First-principles data

r2SCAN meta-GGA predicts that Ti4SiN2 (Cmcm, #63) has a clean-limit London penetration depth (r2SCAN, with any spin-orbit correction) of 77 nm, a ξ0 (clean limit, r2SCAN + any SOC correction) of 471 nm, a λ × mean-squared phonon energy from r2SCAN (SOC correction included, if any) of 601 meV² and an ω_log (r2SCAN, with any SOC correction) of 31.2 meV.